(100) BaAu2SbAs surface (P21/m), Au-terminated, with BaAuAs beneath by r²SCAN+rVV10 -> outward relaxation of surface Au atoms relative to the slab center -0.30 angstrom
reidite (zirconium silicate) (I41/a), (001)-oriented surface, terminated by 2 O, with ZrSi beneath by r2SCAN meta-GGA -> outward relaxation of surface O atoms relative to the slab center 0.02 angstrom
(3-2-12) Sr6BiAl(BO3)6 surface (R-3), terminated by half a layer of O, with O, half a layer of O and O beneath by r2SCAN meta-GGA -> outward relaxation of surface O atoms relative to the slab center -0.52 angstrom
(101) BaAu2O4 surface (I41/a), terminated by half a layer of Au, with Ba beneath by r2SCAN meta-GGA -> outward relaxation of surface Au atoms relative to the slab center -0.51 angstrom